First-principles data

With r2SCAN, we obtain for the aluminum–strontium anti-site defect pair in Al₇Sr₈ (space group P2₁3) (charge: 0) (remark: ends as another defect, in which an exchanged atom lies far from the site that it was given) an energy cost of swapping two nearby atoms of 2.39 eV.